Within PBE, SnGeSi14 [Cm] (remark: doubtful: it includes the strain energy of another functional's geometry) is found to have a mixing energy relative to GeSi7 and SnSi7 in the C2/m structure of 2.616 meV atom⁻¹.